Formula; Symmetry; Theory; Energy of mixing ΔE_mix (reference states: CuInSe2 and CuGaSe2, both in space group I-42m) [meV/atom]
Cu2InGaSe4; I-4, no. 82; OFR2; -4.385